First-principles data

crystal	space group	method	result
Ba₆NiPd₂Au	R3	r2SCAN	mean atoms-in-molecules (AIM) basin volume for Ba 37.9 Å^3; mean atoms-in-molecules (AIM) basin volume for Ni 39.5 Å^3; mean atoms-in-molecules (AIM) basin volume for Pd 44.3 Å^3; mean atoms-in-molecules (AIM) basin volume for Au 46.5 Å^3
Ag₂SnV₃S₆	P6̄2m	r2SCAN	mean atoms-in-molecules (AIM) basin volume for Ag 21.3 Å^3; mean atoms-in-molecules (AIM) basin volume for Sn 25.1 Å^3; mean atoms-in-molecules (AIM) basin volume for V 8.9 Å^3; mean atoms-in-molecules (AIM) basin volume for S 19.6 Å^3
Ta2Pd6Pt	C2/m	r2SCAN	mean atoms-in-molecules (AIM) basin volume for Ta 12.9 Å^3; mean atoms-in-molecules (AIM) basin volume for Pd 15.8 Å^3; mean atoms-in-molecules (AIM) basin volume for Pt 17.6 Å^3
Ca₈Ga₂Al	Immm	r2SCAN	mean atoms-in-molecules (AIM) basin volume for Ca 18.7 Å^3; mean atoms-in-molecules (AIM) basin volume for Ga 60.6 Å^3; mean atoms-in-molecules (AIM) basin volume for Al 64.5 Å^3